## TaN (tantalum mononitride) (I41md), (110) slab, 17.4 Å film
MS0 results
ionization potential (IP): 3.1 eV

## Pd4Au5 (I4/mmm), (100) surface, 12.8 Å film
PBEsol results
γ_surf: 1.7 J m-2

## ordered MoSe1.5Te0.5 (C2/m), two-dimensional structure, 1 layer
r2SCAN+D3(BJ) results
formation energy per atom: -0.5 eV/atom

## ZrAuCu4 (F-43m)
WC results
density of electronic states g(E) within roughly 0.4 eV on either side of the Fermi level: 0.449 states/eV per atom

## Nb4AlGeC2 (P-6m2)
SevenNet-l3i5 (machine-learned potential) results
formation energy per atom: -0.6 eV/atom

## VNi2Si3 (P-4m2), substitutional Ti impurity at the vanadium site (Ti_V), 1 in 4
optB88-vdW results
density of electronic states g(E) within roughly 0.4 eV on either side of the Fermi level: 0.561 states/eV per atom

## Zn3CdHg6S2Te8 (Cm)
PET-OMat-S (machine-learned potential) results
maximum phonon frequency at Γ (simulation cell): 279.3 cm^-1

## MoPt2 (Immm), (100) surface, 8.2 Å film
PBEsol results
density of electronic states g(E) within roughly 0.2 eV on either side of the Fermi level: 0.777 states/eV per atom

## zinc-blende BP (F-43m)
HSE06 results
a-axis lattice constant: 4.519 angstrom
volumetric mass density: 3.008 g/cm3
average distance from each atom to its closest neighbor: 1.957 angstrom
average distance from P to its 4 nearest neighbors: 1.957 angstrom
expt.: a = 4.538 Å, density 2.97 g/cm³ (cubic, theoretical density)

## Pd13Al9 (P-3m1), substitutional Sn impurity at the Al site (SnAl) (site 1 of 3), 1 in 18
PET-OMat-S (machine-learned potential) results
substitutional energy: 0.8 eV

## Pt2SnBi, (001)-oriented film, about 15 Å thick ({10-10} on the underlying hexagonal axes), with As for the outermost Bi
r²SCAN results
remark: doubtful
density of electronic states g(E) within roughly 0.2 eV on either side of the Fermi level: 0.477 states/eV per atom

## Ta2NbCN2 (P3m1)
HISS results
density of electronic states g(E) within roughly 0.4 eV on either side of the Fermi level: 0.330 states/eV per atom

## Mg3SSe2 (010) surface (Cc), 6.2 Å film
r²SCAN results
calculated band gap: 3.3 eV

## TaTi5O12 (C2/m), neutral Ti vacancy defect (VTi) (site 1 of 3), 36-atom cell
HISS results
remark: doubtful: the run may have ended in a false, metastable or unconverged electronic or spin state
density of electronic states g(E) within roughly 0.4 eV on either side of the Fermi level: 0.262 states/eV per atom

## HfRh2Ag (P4/mmm), neutral Hf antisite on the Ag site (HfAg), 32-atom cell
PBEsol results
remark: doubtful
density of electronic states g(E) within roughly 0.4 eV on either side of the Fermi level: 0.464 states/eV per atom

## FeCoPt (P-6m2), (11-20) surface, 10.2 Å film
r²SCAN results
magnetic moment: 1.8 μ_B/atom